DFT results

crystal	system	theory	remark	result
ZnO (space group P6_3mc) doped with 5.9×10²⁰ cm⁻³ of Bi replacing 1.39% of the Zn atoms	without spin-orbit coupling, periodic arrangement of neutral dopant atoms, undoped bulk r2SCAN cell dimensions	TASK on r²SCAN geometries	not checked against measurements	Fermi-surface band velocity as a fraction of the undoped band's, corrected for folding by the dopant superlattice 0.94; unfolded-band spectral weight at kF 91 %; Bi-projected weight of the band at EF 1.9 %; percentage contribution of the replaced atom to the undoped band at the Fermi level 0.7 %
3C-SiC (space group F-43m) doped with 3.0×10²¹ cm⁻³ O occupying 6.25% of the Si sites	neutral dopants in a periodic supercell, undoped r2SCAN lattice parameters, C2v site symmetry, without SOC	DFT-r2SCAN	not checked against measurements	conduction electron group velocity as a fraction of the undoped band's at the filling level for one electron per dopant atom, corrected for folding by the dopant superlattice 0.86; Bloch character of the unfolded conduction band at the filling level for one electron per dopant atom 68 %; site-projected CB weight on O (at the filling level for 1 electron/dopant) 8.5 %; contribution of the replaced host atom to the conduction band before doping, at the Fermi level for one electron per dopant 4.7 %